Calculated properties

Compound & Symmetry & Case & Functional & Remark & Result \\
\hline
Cd2HgMgSe4 & Pmm2 & - & PBEsol & without LO-TO splitting & highest zone-center phonon frequency 280 cm⁻¹ \\
Ca3Nb2O8 & C2/m & - & PBEsol & - & formation energy -2.93 eV per atom \\
SrZn3Al & I4mm & - & PET-OMat-S (machine-learned potential) & - & formation energy -0.22 eV per atom \\
Ca2MgSe3 & P-3m1 & - & PBEsol & - & elastic Debye temperature 340.4 K \\
Ga7N2P2As3 & R3m & +0.75% biaxial strain parallel to (0001) & PET-OMat-S (machine-learned potential) & - & energy relative to the unstrained cell 1.044 meV/atom; mean in-plane stress, positive in tension 1.155 GPa \\
WPt5 & P-62m & +3% axial strain in the [1-100] direction & HSE06 & - & volume 15.2 Å³ per atom \\
BaAgSn3 & I4mm & - & HSE06 & - & bulk modulus 47 GPa \\
Mg2Ti4CN & P-3m1 & - & HSE06 & - & lowest optical phonon at the zone centre (negative if imaginary) 60.72 cm⁻¹ \\